Computed values

W3Se4S2, two-dimensional crystal | LDA (remark: doubtful: the cell and its end members may not have kept one structure) | ΔE_mix vs. isostructural 2D WSe2 and 2D WS2 -2.179 meV/atom